Calculated properties

According to r2SCAN meta-GGA, LaAuN (P4/nmm) has a volume per atom of 18 Å3/atom.

At the r2SCAN+rVV10 level, CdZnSe2 (Cm) shows an elastic tensor component C44 of 25.5 GPa, an elastic tensor component C55 of 22.1 GPa, an elastic tensor component C66 of 15.0 GPa, an elastic tensor component C15 of 2.6 GPa, an elastic tensor component C25 of 6.6 GPa and an elastic tensor component C35 of -9.6 GPa.

According to r2SCAN meta-GGA, rhombohedral AuAgRh₂Mg₄ (R3̄m) has a plasma frequency of 5.91 eV, a root mean square (RMS) electron velocity on the Fermi surface of 7.21 ×10⁵ m/s, a product of resistivity and mean free path of 10.9 ×10⁻¹⁶ Ω m², a ħω_p,min of 5.75 eV, a highest plasma frequency ωp in any direction of 5.99 eV and an electrical resistivity times electron mean free path (ρ·λ) for transport along the best axis of 10.7 ×10⁻¹⁶ Ω m².

According to r2SCAN meta-GGA, YNi4Au (F-43m) has an elastic tensor component C11 of 244 GPa, an elastic tensor component C12 of 118 GPa and an elastic tensor component C44 of 75.9 GPa.